First-principles data

At the r2SCAN, against HSE06's band edges level, Be at an interstitial site (Be_{i}) in Sr12Al14O33 [I-4] shows a depth of the donor charge transition level from the CBM of 0.14 eV and a depth of the deepest CTL from the closest band edge of 0.39 eV.
According to r2SCAN, against HSE06's band edges, Co on the Cu site (Co_{Cu}) in Cu3In2GaSe6 [C2] has a depth of the donor charge transition level from the CBM of 0.09 eV and a depth of the deepest CTL from the closest band edge of 0.09 eV.
At the r2SCAN, against HSE06's band edges level, Pd at an interstitial site (Pd_{i}) in Mg2SeS [P-4m2] shows a depth of the donor charge transition level from the CBM of 2.49 eV and a depth of the deepest CTL from the closest band edge of 1.34 eV.
According to r2SCAN, against HSE06's band edges, F at an interstitial site (F_{i}) in LuAP (LuAlO3) has a depth of the donor charge transition level from the CBM of 5.09 eV, a depth of the deepest CTL from the closest band edge of 2.66 eV and an acceptor level position above Ev of 2.66 eV.
According to r2SCAN, against HSE06's band edges, Cr on the Ga site (Cr_{Ga}) in Ag2Ga2SeS3 [C2] has a depth of the donor charge transition level from the CBM of 1.34 eV, an acceptor level position above Ev of 1.57 eV, a depth of the deepest CTL from the closest band edge of 0.69 eV, a defect emission peak energy of 1.01 eV and a classical energy barrier to non-radiative capture at the defect of 0.77 eV.
At the r2SCAN+rVV10, against HSE06's band edges level, H at an interstitial site (H_{i}) in Sn2O3 [P21/c] shows a depth of the donor charge transition level from the CBM of 0.56 eV, an acceptor level position above Ev of 2.00 eV, a depth of the deepest CTL from the closest band edge of 0.56 eV and a defect formation energy of interstitial hydrogen in the +1 charge state for EF at the top of the valence band of -0.29 eV.
According to r2SCAN, against HSE06's band edges, Ni at an interstitial site (Ni_{i}) in Bi3InO6 [R-3] has a depth of the donor charge transition level from the CBM of 1.05 eV and a depth of the deepest CTL from the closest band edge of 1.05 eV.
According to r2SCAN, against HSE06's band edges, interstitial F in Ag3Ge5P6 [I-43m] has a depth of the donor charge transition level from the CBM of 0.32 eV, an acceptor level position above Ev of 0.61 eV and a depth of the deepest CTL from the closest band edge of 0.32 eV.